DFT results

monoclinic Mg$_2$ZnGa [P2$_1$/m, monoclinic] by r²SCAN => V/N 18.4 Å3/atom